Computed values

We ran r2SCAN+rVV10 on a 5-atom Re cluster on monolayer 1T-PtSe2 (lowest heaped or upright form) and found that its closest Re···Re contact within the cluster is 2.21 Å, its distance to the nearest surface Se atom is 2.43 Å, its net Bader charge of the cluster is 1.25 e, its net spin magnetisation of the cluster by Hirshfeld partitioning is 0.0 Bohr magnetons and its cluster–support adhesion energy, E_adh (gas-phase cluster fixed in the adsorbed geometry as reference, positive for binding) is 6.76 eV.